Computed values

Crystal, Case, Method, Remark, Adsorption energy (negative if bound) [eV]
iPrOH adsorbed on α-cristobalite SiO2(101) with 4.9 single silanols per nm², molecularly adsorbed at 0.61 per nm², ωB97M-V//r²SCAN+rVV10, the same calculation in r2SCAN+rVV10 missed its lab check, -0.87